Simulation summary

| crystal | symmetry | case | functional | remark | energy per atom referenced to the Pm atomic arrangement [meV per atom] |
|---|---|---|---|---|---|
| Ga4Sb3Bi | Cm, no. 8 | 46% unlike-species pairs, Cm ordering | PW91 | doubtful: it includes the strain energy of another functional's geometry | 0.037 |
| ordered Ga0.5Al0.5N | P3m1, no. 156 | - | PET-OMAD-S (machine-learned potential) | - | 1.488 |
| ordered Mg0.25Cd0.25Zn0.5O | Amm2, no. 38 | - | GGA-PBEsol | - | -1.913 |
| ordered Mg0.25Cd0.75Te | Cm, no. 8 | 46% unlike-species pairs, Cm ordering | GGA-PBEsol | - | 0.112 |
| ordered PbS0.375Se0.625 | Pmmm, no. 47 | - | GGA-PBEsol | - | 2.314 |
| ordered Mg0.25Zn0.75O | P1, no. 1 | 42% unlike-species pairs, Cm ordering | GGA-PBE | - | -0.046 |
| ordered PtS0.5Se1.5 | P-1, no. 2 | - | PW91 | doubtful: it includes the strain energy of another functional's geometry | -1.284 |
| CaPbZrTiO6 | Amm2, no. 38 | - | GGA-PBEsol | - | -7.005 |
| ordered Cd0.25Mg0.25Hg0.5S0.25Te0.75 | Aem2, no. 39 | - | GGA-PBE | - | -0.033 |
| ordered W0.375Mo0.625N | Pmm2, no. 25 | 44% unlike-species pairs, Pmm2 ordering | PET-OMat-S (machine-learned potential) | - | 0.162 |
| ordered BiSbSe1.5S0.5Te | R3m, no. 160 | - | HSE06 hybrid DFT | doubtful: it includes the strain energy of another functional's geometry | -2.159 |
| Zr2NbCN2 | Cm, no. 8 | 67% unlike-species pairs, Cm ordering | DFT-LDA | doubtful: it includes the strain energy of another functional's geometry | 0.696 |